According to a fit to the RPA's screening (on r2SCAN's bands), bixbyite Y2O3 has an inverse range of the screening of 1.38 Å⁻¹.
At the a fit to the RPA's screening (on r2SCAN's bands) level, hexagonal ZnTe (space group P6_3mc, No. 186) shows an inverse range of the screening of 1.18 Å⁻¹.